## CaCdCo4O8 [F-43m]
CHGNet 0.3.0 (machine-learned potential) results
volume per atom: 11.0 A^3/atom